First-principles data

transition-state theory on rev-vdW-DF2//r²SCAN+rVV10 run on amorphous SiO₂ surface with an OH density of 4.1 nm⁻², reaction O-H* + MoCl5 → O-MoCl4* + HCl at a full inhibitor layer of dichlorodimethylsilane (bound by SiMe2Cl2 + H* → SiC2H6Cl* + HCl; 2.8 per nm²), surface cell area 1.45 nm², p = 10 Pa (remark: not checked against measurements; one patch of a glass that a learned potential made; the slab has a lower form; with estimated vibrations) finished: log10 of the net rate per site in s⁻¹ at 250 °C, for this reaction in the absence of competing ones = -10.7, log10 of the net rate per site in s⁻¹ at 400 °C, for this reaction in the absence of competing ones = -8.8, log10 of the net rate per site in s⁻¹ at 550 °C, for this reaction in the absence of competing ones = -7.5